Crystal & Space group & Functional & Result \\
\hline
Tl(H2S)(SH) & P-1 & r2SCAN+rVV10 shifted to the HSE06 gap & refractive index at long wavelengths 2.18; electronic permittivity 4.76; refractive index at 589 nm 2.31; birefringence at long wavelengths 0.314; birefringence at 589 nm 0.414; Abbe number 11 \\
tetragonal Sr$_{5}$Bi$_{2}$O$_{2}$ & P4/mmm & GW (G0W0@r2SCAN) & theoretical least direct gap 1.71 eV; quasiparticle weight at valence top 0.78; quasiparticle weight at conduction bottom 0.78; theoretical band gap with spin-orbit coupling 1.20 eV; theoretical least direct gap with spin-orbit coupling 1.20 eV \\
triclinic Ba$_{2}$As$_{2}$TeO$_{9}$ & P$\bar{1}$ & r2SCAN & nearest neighbours (As–O) 1.65 Å; nearest neighbours (Te–O) 1.93 Å; nearest neighbours (Ba–O) 2.67 Å \\
trigonal BaTaTeO$_{6}$ & P$\bar{3}$1c & r2SCAN & colour CIELAB (L*) 49; colour CIELAB (a*) -7; colour CIELAB (b*) -7; colour CIELAB (C*) 10 \\
cubic K$_{2}$UTaO$_{6}$ & Fm$\bar{3}$m & HSE06 & theoretical least direct gap 3.79 eV \\
monoclinic Nd$_{2}$(CN$_{2}$)$_{3}$ & C2/m & r2SCAN & hole mass (at 3° from c) 0.85 m_e; hole mass (along b) 5.1 m_e; hole mass (at 3° from the normal to the bc plane) 19 m_e \\
Tl3Tm3NpS8 & R-3m & r2SCAN+rVV10 shifted to the HSE06 gap & refractive index at long wavelengths 2.45; electronic permittivity 6.02; refractive index at 589 nm 2.62; birefringence at long wavelengths 0.005; birefringence at 589 nm 0.015; onset of direct absorption at 1 per μm 2.42 eV \\
Li2HfF6 & P-31m & r2SCAN shifted to the HSE06 gap & onset of direct absorption at 1 per μm 10.03 eV; theoretical onset above band gap 0.12 eV; onset of direct absorption at 10 per μm 10.12 eV; direct absorption at 589 nm 0.00 per μm; efficiency of an ideal solar cell 0.5 μm thick by direct absorption 0.0 % \\
Y2Ir5InSi2 & P4/mbm & r2SCAN & nearest neighbours (Ir–Si) 2.41 Å; nearest neighbours (Y–Si) 2.78 Å; nearest neighbours (Ir–In) 2.84 Å \\
monoclinic Sr$_{2}$CdReO$_{6}$ & C2/m & HSE06 & sizes of the largest moments within atomic spheres (Re) 0.43 μB \\
monoclinic CoInTiSe$_{3}$ & P2$_{1}$/m & r2SCAN & volume 22.9 Å³ per atom \\
tetragonal Rh$_{3}$P$_{2}$ & P$\bar{4}$m2 & r2SCAN & elastic constant (C11) 274 GPa; elastic constant (C12) 161 GPa; elastic constant (C13) 196 GPa; elastic constant (C33) 406 GPa; elastic constant (C44) 60.9 GPa; elastic constant (C66) 77.3 GPa \\